DFT results

An O atom (bonded to 2 Ga and 1 Zn; to 2 Ga and 2 Zn without the defect; 2.81 Å from the defect) at an O vacancy holding two H (charge 0; as two H on metals; the missing O was bonded to 1 Ga and 3 Zn; nearest metals Zn at 1.6 Å, Ga at 1.9 Å, Zn at 1.9 Å, Zn at 3.0 Å and Zn at 3.2 Å) in amorphous Ga-Zn mixed oxide with a molar Ga-to-Zn ratio of 1:2 was studied in r2SCAN (remark: such values missed their lab check; a learned potential made the glass), where its quadrupole coupling C_Q of ¹⁷O equals 4.79 MHz and its field-gradient asymmetry η equals 0.35. An O atom (bonded to 2 In and 1 Ga; to 2 In, 1 Ga and 1 Zn without the defect; 3.34 Å from the defect) at interstitial H (charge -1; as H on metal; nearest metals Ga at 1.5 Å, Ga at 2.8 Å, Zn at 3.0 Å, Ga at 3.1 Å and Zn at 3.7 Å) in a-InGaZnO4 at a low density of 5.24 g/cm³ was studied in LAK on r2SCAN geometries (remark: such values missed their lab check; a learned potential made the glass; usually not the lowest form at this charge), where its quadrupole coupling C_Q of ¹⁷O equals 3.04 MHz. An O atom (bonded to 4 In; 2.83 Å from the defect) at interstitial H (charge -1; as a hydroxyl; nearest metals In at 2.4 Å, In at 2.5 Å, Ga at 2.8 Å, In at 2.9 Å and In at 3.0 Å) in amorphous In-Ga mixed oxide with a molar In-to-Ga ratio of 1:1 was studied in r2SCAN (remark: such values missed their lab check; a learned potential made the glass; it may ionize in a larger cell; metals trap two of the electrons, and in HSE06 such forms are almost never as stable as charge +1; includes a lasting rearrangement of the glass), where its quadrupole coupling C_Q of ¹⁷O equals 1.75 MHz and its field-gradient asymmetry η equals 0.62. An O atom (bonded to 3 In and 1 Zn at 1.98 to 2.28 Å) in amorphous In-Zn mixed oxide with a molar In-to-Zn ratio of 1:1 (pristine, quenched model 1) was studied in LAK on r2SCAN geometries (remark: such values missed their lab check; a learned potential made the glass), where its quadrupole coupling C_Q of ¹⁷O equals 1.60 MHz. An O atom (bonded to 1 In and 2 Ga at 1.90 to 2.06 Å) in amorphous In-Ga-Zn oxide (In:Ga:Zn = 1:2:1) (defect-free, quenched sample 2) was studied in r2SCAN with semicore states (remark: such values missed their lab check; a learned potential made the glass), where its quadrupole coupling C_Q of ¹⁷O equals 4.58 MHz. Within r2SCAN, an O atom (bonded to 3 In and 1 Zn at 2.03 to 2.16 Å) in amorphous In-Zn mixed oxide with a molar In-to-Zn ratio of 2:1 (pristine, quenched model 1) (remark: such values missed their lab check; a learned potential made the glass; the sign means little, as η is near 1) is found to have a quadrupole coupling C_Q of ¹⁷O of 3.01 MHz and a field-gradient asymmetry η of 0.99. Within HSE06 on r2SCAN geometries, an O atom (bonded to 1 In and 3 Zn; 3.35 Å from the defect) at an O vacancy (charge +2; the missing O was bonded to 4 Zn; nearest metals Zn at 2.1 Å, Zn at 2.5 Å, Zn at 2.6 Å, Zn at 2.7 Å and Zn at 3.7 Å) in amorphous In-Zn mixed oxide with a molar In-to-Zn ratio of 1:5 (remark: such values missed their lab check; a learned potential made the glass; includes a lasting rearrangement of the glass) is found to have a quadrupole coupling C_Q of ¹⁷O of -1.68 MHz. Within r2SCAN with semicore states, an O atom (bonded to 3 In at 2.09 to 2.12 Å) in a-In2O3 (pristine, quenched model 3) (remark: such values missed their lab check; a learned potential made the glass) is found to have a quadrupole coupling C_Q of ¹⁷O of 4.06 MHz. Within LAK on r2SCAN geometries, an O atom (bonded to 1 In and 3 Zn at 1.94 to 2.19 Å) in amorphous In-Zn mixed oxide with a molar In-to-Zn ratio of 1:3 (pristine, quenched model 3) (remark: such values missed their lab check; a learned potential made the glass; the sign means little, as η is near 1) is found to have a quadrupole coupling C_Q of ¹⁷O of -1.10 MHz. Within r2SCAN, an O atom (bonded to 3 In and 1 Ga at 1.85 to 2.40 Å) in a-InGaZnO (In:Ga:Zn = 5:1:3) (pristine, quenched model 1) (remark: such values missed their lab check; a learned potential made the glass) is found to have a quadrupole coupling C_Q of ¹⁷O of 2.57 MHz and a field-gradient asymmetry η of 0.24. An O atom (bonded to 1 In and 2 Ga; 3.56 Å from the defect) at an O vacancy holding one H (charge -1; as H on metal; the missing O was bonded to 3 In; nearest metals In at 1.7 Å, In at 2.1 Å, In at 2.3 Å, Ga at 3.0 Å and Zn at 3.1 Å) in a-InGaZnO (In:Ga:Zn = 4:2:3) was studied in r2SCAN (remark: such values missed their lab check; a learned potential made the glass; it may ionize in a larger cell; metals trap two of the electrons, and in HSE06 such forms are almost never as stable as charge +1), where its quadrupole coupling C_Q of ¹⁷O equals 5.44 MHz and its field-gradient asymmetry η equals 0.23. An O atom (bonded to 1 In and 2 Ga; 3.38 Å from the defect) at interstitial H (charge +1; as a hydroxyl; nearest metals Ga at 2.5 Å, Zn at 2.7 Å, In at 2.8 Å, Ga at 3.4 Å and Ga at 3.4 Å) in a-InGaZnO (In:Ga:Zn = 1:3:2) was studied in HSE06 on r2SCAN geometries (remark: such values missed their lab check; a learned potential made the glass), where its quadrupole coupling C_Q of ¹⁷O equals 5.84 MHz. An O atom (bonded to 4 In; 2.75 Å from the defect) at an O vacancy holding one H (charge +1; as H on metal; the missing O was bonded to 1 In and 3 Zn; nearest metals Zn at 2.0 Å, Zn at 2.1 Å, Zn at 2.4 Å, In at 2.5 Å and In at 3.0 Å) in a-InGaZnO (In:Ga:Zn = 3:1:1) was studied in r2SCAN (remark: such values missed their lab check; a learned potential made the glass; the sign means little, as η is near 1), where its quadrupole coupling C_Q of ¹⁷O equals 1.41 MHz and its field-gradient asymmetry η equals 0.93. Within r2SCAN, an O atom (bonded to 2 In and 2 Ga; 2.66 Å from the defect) at interstitial H (charge -1; as a hydroxyl; nearest metals In at 2.6 Å, Ga at 2.6 Å, Ga at 2.8 Å, In at 2.8 Å and In at 3.1 Å) in a-InGaZnO (In:Ga:Zn = 10:1:1) (remark: such values missed their lab check; a learned potential made the glass; it may ionize in a larger cell; metals trap two of the electrons, and in HSE06 such forms are almost never as stable as charge +1; includes a lasting rearrangement of the glass) is found to have a quadrupole coupling C_Q of ¹⁷O of -1.52 MHz and a field-gradient asymmetry η of 0.48. Within HSE06 on r2SCAN geometries, an O atom (bonded to 2 In, 1 Ga and 1 Zn; to 2 In and 1 Ga without the defect; 3.72 Å from the defect) at interstitial H (charge +1; as a hydroxyl; nearest metals Zn at 2.3 Å, Zn at 2.3 Å, Zn at 2.5 Å, In at 2.6 Å and In at 2.7 Å) in amorphous In-Ga-Zn oxide (In:Ga:Zn = 3:1:2) (remark: such values missed their lab check; a learned potential made the glass) is found to have a quadrupole coupling C_Q of ¹⁷O of 3.71 MHz. Within HSE06 on r2SCAN geometries, an O atom (of a hydroxyl; neighbours Ga at 1.94 Å (which has 4 O), Zn at 2.06 Å (4 O), In at 2.57 Å (6 O); H at 0.970 Å; 0.97 Å from the defect) at interstitial H (charge -1; as a hydroxyl; nearest metals Ga at 2.5 Å, Zn at 2.7 Å, In at 2.8 Å, Ga at 3.4 Å and Zn at 3.6 Å) in a-InGaZnO (In:Ga:Zn = 1:1:4) (remark: such values missed their lab check; a learned potential made the glass; metals trap two of the electrons, and in HSE06 such forms are almost never as stable as charge +1; includes a lasting rearrangement of the glass) is found to have a quadrupole coupling C_Q of ¹⁷O of -6.27 MHz and a field-gradient asymmetry η of 0.30.